Calculated properties

With rev-vdW-DF2, we obtain for O2 adsorbed on Rh(111) precovered with 4.0 Cl per nm² (1.01 nm² cell) a shortest bond from adsorbate O to surface Rh of 1.96 Å and a O-O bond length within the adsorbate of 1.38 Å.